MACE-MPA-0+D3(BJ) (machine-learned potential) gives As incorporated on the Se sublattice (site 2 of 3) in In3GaSe3S (P3m1, #156) (1-in-12 replacement) a substitution energy E_sub of 1.37 eV.